Simulation summary

- OH/NiSi2(111) (Si-terminated, Si precoverage 15.6 nm⁻²), in-plane cell area 1.15 nm²: rev-vdW-DF2 (remark: the surface itself rearranges; the layer rearranges into a lower form than its reference) net Bader charge on the adsorbate -0.81 e, work function change on adsorption -0.31 eV, highest harmonic wavenumber of the adsorbate 3706 cm-1
- H adatom on Al-terminated NiAl(100): rev-vdW-DF2 net Bader charge on the adsorbate -0.72 e, work function change on adsorption (one adsorbate per 1.0 nm²) 0.15 eV, highest harmonic wavenumber of the adsorbate 1761 cm-1
- CH2CH2OH adsorbed on the Ir(111) surface precovered with 7.8 × 10^14 CO/cm², in-plane cell area 1.03 nm²: rev-vdW-DF2 (remark: the layer rearranges into a higher form than its reference, and a lower one may exist) net Bader charge on the adsorbate -0.03 e, work function change on adsorption -0.56 eV, highest harmonic wavenumber of the adsorbate 3587 cm-1
- SiH adsorbed on CoSi2(110) exposing both Co and Si atoms: rev-vdW-DF2 net Bader charge on the adsorbate 0.11 e, work function change on adsorption (one adsorbate per 1.21 nm²) -0.14 eV, highest harmonic wavenumber of the adsorbate 2097 cm-1
- CCC on O/Ru(10-15) at an O precoverage of 14.8 atoms/nm², in-plane cell area 1.35 nm²: rev-vdW-DF2 (remark: the surface itself rearranges; the layer rearranges into a higher form than its reference, and a lower one may exist; the search may have missed a lower arrangement of the layer) net Bader charge on the adsorbate -1.12 e, work function change on adsorption -0.12 eV, highest harmonic wavenumber of the adsorbate 1248 cm-1
- COOH adsorbed on Si-terminated ZrSi2(021) (axes c < a < b): rev-vdW-DF2 net Bader charge on the adsorbate -0.81 e, work function change on adsorption (one adsorbate per 0.92 nm²) -0.09 eV, highest harmonic wavenumber of the adsorbate 3544 cm-1
- MeCp adsorbed on Al-terminated D023-ZrAl3(110): rev-vdW-DF2 net Bader charge on the adsorbate -0.80 e, work function change on adsorption (one adsorbate per 1.47 nm²) -0.25 eV, highest harmonic wavenumber of the adsorbate 3119 cm-1
- C2H6 on an a-HfO2 slab with a surface density of 6.7 F per nm², associative (non-dissociative) adsorption at 0.84 nm⁻²: r²SCAN+rVV10 (remark: one small patch, and a learned potential made the glass; the surface is metastable, as it has a lower form) net Bader charge on the adsorbate 0.01 e, vacuum level shift on adsorption -0.26 eV